Computed values

rhombohedral BAlAsBi(11-20) slab (R3m, rhombohedral), slab thickness = 3.9 Å
functional: MS2
electron affinity: 3.76 eV

tetragonal AgSbTeSe (I-4m2, tetragonal)
functional: DFT-r2SCAN
density of states within about 0.4 eV of the Fermi level: 0.367 states/eV per atom